Simulation summary

formula	symmetry	case	method	result
VRbN2	Fd-3m, No. 227	lattice parameters set to CsVN2 values	DFT (PBEsol)	mean nearest-neighbour (NN) spacing 2.205 Å; mean distance between the rubidium site and the 20 closest atoms 3.497 Å
Co2Fe2Mn3	Fmmm, No. 69	+2.4% axial strain along [001] at fixed cross-section	r2SCAN meta-GGA	mean nearest-neighbour (NN) spacing 2.491 Å; minimum distance from Co to its nearest neighbors 2.445 Å; longest Co bond length in the first coordination shell 2.982 Å
Ni3Hf3Ge2Si	P-62m, No. 189	lattice parameters set to Hf3Ti3Ge2Si values	r2SCAN meta-GGA	mean nearest-neighbour (NN) spacing 2.661 Å; mean distance between the nickel site and the 12 closest atoms 2.906 Å
YZr2Au4Zn	R-3m	on the lattice of YZr2Rh4Zn	r2SCAN meta-GGA	mean nearest-neighbour (NN) spacing 2.713 Å; mean distance between the gold site and the 14 closest atoms 3.004 Å
CsInVCl6	P312	spins up-down-up-down	DFT (PBEsol)	mean nearest-neighbour (NN) spacing 2.552 Å
Ga2AlNAs2	P-3m1	on the lattice of In2AlNAs2	r2SCAN meta-GGA	mean nearest-neighbour (NN) spacing 2.522 Å; mean distance between the gallium site and the 3 closest atoms 2.396 Å
copper aluminate spinel	-	+1% axial strain along [001] at fixed cross-section	r2SCAN meta-GGA	mean nearest-neighbour (NN) spacing 1.917 Å; minimum distance from Al to its nearest neighbors 1.910 Å; longest Al bond length in the first coordination shell 1.915 Å
CuCrO4 (copper(II) chromate)	Cmcm, No. 63	uniaxial strain ∥ [100]: +0.8%	r2SCAN meta-GGA	mean nearest-neighbour (NN) spacing 1.709 Å; minimum distance from O to its nearest neighbors 1.642 Å; longest O bond length in the first coordination shell 1.698 Å; average lateral strain -0.324 %
Nb3CN2	Immm, No. 71	under +3% shear between [010] and [001]	r2SCAN meta-GGA	mean nearest-neighbour (NN) spacing 2.172 Å; minimum distance from N to its nearest neighbors 2.209 Å; longest N bond length in the first coordination shell 2.286 Å
NbScSr2O6	I4/m, No. 87	lattice parameters set to Sr2FeNbO6 values	r2SCAN meta-GGA	mean nearest-neighbour (NN) spacing 2.090 Å; mean distance between the scandium site and the 6 closest atoms 2.058 Å
Cu2Au3	R-3m, No. 166	lattice parameters set to Pt3Cu2 values	r2SCAN meta-GGA	mean nearest-neighbour (NN) spacing 2.621 Å; mean distance between the gold site and the 12 closest atoms 2.724 Å
Pb3Sn5Si2	Imm2, No. 44	(010) in-plane biaxial strain of -4.5%, no out-of-plane cell relaxation	r2SCAN meta-GGA	mean nearest-neighbour (NN) spacing 2.669 Å; minimum distance from Si to its nearest neighbors 2.580 Å; longest Si bond length in the first coordination shell 2.651 Å